DFT results

Formula	Symmetry	Case	Method	Remark	Valence band maximum below the vacuum level [eV]
Al₂NP (010) surface	Cm	5.2 Å thick	DFT-r2SCAN	-	5.5
Cu₂Se₄SnTl₂ (110) surface	Fmm2	12.0 Å thick	HISS	-	6.1
ordered MgPbSe₁.₅Te₀.₅ (010) surface	P1	10.4 Å thick	DFT (LDA)	doubtful: the cell's symmetry or starting geometry may have kept it from a lower structure	5.0
HfS₄Sr₂ (100) surface	Pbam	10.9 Å thick	DFT-PBEsol	-	5.1